Computed values

We ran CAM-B3LYP on MgAu2SiSe4 (space group I-42m) and found that its calculated lowest direct band-gap energy E$_{dir}$ is 3.351 eV. When SrZrN2 (space group I-42d) (at 4.5 GPa) is calculated with HSE06 hybrid DFT, the calculated lowest direct band-gap energy E$_{dir}$ is 3.690 eV and the direction-averaged hole mass m$_{h}$ (harmonic mean) is 0.975 m0. We ran r2SCANh on calcium selenite (CaSeO$_{3}$) (space group No. 14) (+0.75% biaxial strain in the (010) plane) and found that its calculated lowest direct band-gap energy E$_{dir}$ is 5.796 eV. We ran vdW-DF-cx on C$_{6}$H$_{8}$O$_{4}$ (space group No. 1) (+3.6% biaxial strain in the (010) plane) and found that its calculated lowest direct band-gap energy E$_{dir}$ is 3.483 eV. When Na$_{8}$Mo$_{2}$N$_{4}$SO$_{3}$ (space group No. 1) (at 7.5 GPa) is calculated with r2SCAN meta-GGA, the calculated lowest direct band-gap energy E$_{dir}$ is 2.953 eV. When ordered Ba$_{0.25}$Sr$_{0.5}$Ca$_{0.25}$Zr$_{0.5}$Ti$_{0.5}$O$_{3}$ (space group No. 160) is calculated with HSE06 hybrid DFT, the calculated lowest direct band-gap energy E$_{dir}$ is 4.058 eV. We ran HSE06 hybrid DFT on KTlZn$_{2}$As$_{2}$ (space group No. 164) (on the lattice of KTlZn2P2) and found that its calculated lowest direct band-gap energy E$_{dir}$ is 1.613 eV. We ran GW (G0W0 from PBEsol) on Be$_{2}$Cd$_{3}$SSe$_{4}$ (space group No. 119) (-1.5% biaxial strain in the (001) plane) and found that its calculated lowest direct band-gap energy E$_{dir}$ is 1.743 eV. We ran DFT-LDA on Pb$_{3}$SnSeTe$_{2}$S (space group No. 25) (+1.6% biaxial strain in the (001) plane, other dimensions held) (remark: doubtful: the gap is so narrow that the bands may be crossed or inverted) and found that its calculated lowest direct band-gap energy E$_{dir}$ is 0.128 eV. We ran HSE06 hybrid DFT on Pb$_{3}$HgZn$_{3}$S$_{7}$ (space group No. 160) and found that its calculated lowest direct band-gap energy E$_{dir}$ is 1.739 eV. We ran revM11 on C$_{8}$O$_{4}$Se$_{2}$ (space group No. 58) (at 0.5 GPa) and found that its calculated lowest direct band-gap energy E$_{dir}$ is 7.101 eV. We ran B3LYP on KAu$_{2}$P (space group No. 122) (+1.5% biaxial strain in the (001) plane) and found that its calculated lowest direct band-gap energy E$_{dir}$ is 2.058 eV.